Crystal; Symmetry; Case; Theory; Average distance between Pb and its 4 nearest neighbours [Å]
SnPbGeSi; Pmm2; 3 + 3 superlattice; DFT (PBEsol); 2.687